First-principles data

Formula  System  Functional  Remark  Relative free energy of the product complex (PC) at 25 °C, with the sum of the isolated reactants set to zero [kJ mol⁻¹]
aqueous Ga(OH)$_2$(H$_2$O)-SbH$_2$ + HCl reaction (Ga–Sb cleavage, GaSb cluster model)  3 further explicit waters, etchant at 1 mol/L, its parts already together, a path on which the metal first binds the new group  r2SCAN-D4/SMD//B3LYP-D4  this method missed its lab check; includes the metal's uptake of water; the metal may hold too few waters  -28.8
breaking of the Zr-O bond by aqueous F⁻ in zirconium silicate modeled as the cluster Zr(OH)$_3$-OSi(OH)$_3$  3 further explicit waters, etchant at 1 mol/L, a path on which the metal first binds the new group  ωB97M-V/C-PCM//B3LYP-D4  this method missed its lab check; includes the metal's uptake of water; the metal may hold too few waters; forms with a further bridge, which can be much lower, were left out  -37.2
the aqueous cleavage of the Si-Si bond of Si(SiH3)(OH)2-SiH3 (a cluster model of silicon) by OH⁻  3 further explicit waters, etchant at 1 mol/L, associative path  ωB97M-V/C-PCM//B3LYP-D4  this method missed its lab check  -124.3
the aqueous cleavage of the Si-N bond of SiF3-N(SiH3)2 (a cluster model of silicon nitride) by H3PO4 with H3O⁺  3 further explicit waters, etchant at 1 mol/L, its parts already together, associative path  PBE0-D3(BJ)/SMD//B3LYP-D4  this method missed its lab check  -4.8